Calculated properties

At the DFT-HSE06 level, the H–vacancy complex (Hᵢ–V_Si) in zincblende Si₀.₅Ge₀.₅ (an ordered alloy, charge -2, spin 1/2, about Cs symmetry, nucleus: Ge with 3 Si at 2.41 to 2.47 Å and 1 H at 2.69 Å, with the most spin, mean of 2 alike) (remark: the isotropic part lacks core polarization) shows an a_iso(⁷³Ge) of -200 MHz and a uniaxial part (A∥ − A_iso)/2 of the Ge-73 hyperfine tensor of -8.82 MHz. At the PBEsol on HSE06 geometries level, a vacancy (VGe) in diamond-cubic germanium (at the measured lattice, charge -3, spin 1/2, about C1 symmetry, nucleus: Ge with 3 Ge at 2.49 to 2.54 Å, 3.19 Å from the atom with the most spin) (remark: probably depends on the cell's size; sensitive to the k-mesh; the isotropic part lacks core polarization) shows an a_iso(⁷³Ge) of -92.6 MHz and a uniaxial part (A∥ − A_iso)/2 of the Ge-73 hyperfine tensor of -2.98 MHz. According to PBEsol on HSE06 geometries, a vacancy on the Ge sublattice (VGe) in rutile germanium(IV) oxide (charge -3, spin 1/2, about C1 symmetry, nucleus: Ge with 6 O at 1.74 to 1.97 Å, 1.91 Å from the atom with the most spin) (remark: the isotropic part lacks core polarization) has an a_iso(⁷³Ge) of 11.3 MHz and a uniaxial part (A∥ − A_iso)/2 of the Ge-73 hyperfine tensor of 0.21 MHz.